With RPBE, we obtain for magnesium at the Σ9 (114)[11̄0] symmetric tilt grain boundary in fcc iridium (1 solute atom per 1.25 nm²) (remark: the same calculation in r2SCAN missed its lab check) a minimum segregation energy over all sites, relative to a substitutional site in bulk Ir (negative if bound) of -0.75 eV.